Simulation summary

## Mg2CdZnO4 (space group P4mm, No. 99)
GGA-PBEsol results
lattice parameter a: 3.107 Å
lattice constant c: 8.784 Å
mass density: 5.688 g/cc
⟨dNN⟩: 2.095 Å

## V3Mn3Tl4O12 (space group F222, No. 22)
PBE+U results
lattice parameter a: 6.510 Å
b lattice parameter: 9.847 Å
lattice constant c: 19.22 Å

## HfTiN (space group Cmmm), +1.5% biaxial strain in the (001) plane
GGA-PBEsol results
lattice parameter a: 7.055 Å
b lattice parameter: 7.601 Å
lattice constant c: 3.099 Å
mass density: 9.608 g/cc
⟨dNN⟩: 2.136 Å
shortest Hf nearest-neighbour distance: 2.212 Å

## LaPbAlTiO6 (space group F-43m, No. 216)
GGA-PBEsol results
lattice parameter a: 7.692 Å
mass density: 7.545 g/cc
⟨dNN⟩: 2.068 Å
shortest Ti nearest-neighbour distance: 1.946 Å
distance from titanium to the furthest atom in its first coordination sphere: 1.946 Å

## KMnP3O9 (space group P-6c2, No. 188)
PBE+U results
lattice parameter a: 6.805 Å
lattice constant c: 10.14 Å
expt.: a = 6.686, c = 9.958 Å (benitoite type)

## Sr2HfTiO6 (space group I4/m, No. 87), (001) in-plane biaxial strain of +3.6%
GGA-PBEsol results
lattice parameter a: 5.802 Å
lattice constant c: 7.890 Å
mass density: 6.222 g/cc
⟨dNN⟩: 2.123 Å
shortest Ti nearest-neighbour distance: 1.912 Å
distance from titanium to the furthest atom in its first coordination sphere: 2.026 Å

## Cr8Fe3Ge3Si2 (space group Pm-3m)
GGA-PBE results
lattice parameter a: 5.826 Å

## ordered W0.5Mo0.5Si2 (space group Cmmm, No. 65), (100) in-plane biaxial strain of -3%
DFT-LDA results
lattice parameter a: 4.546 Å
b lattice parameter: 7.541 Å
lattice constant c: 4.362 Å
mass density: 8.710 g/cc
⟨dNN⟩: 2.506 Å
shortest W nearest-neighbour distance: 2.515 Å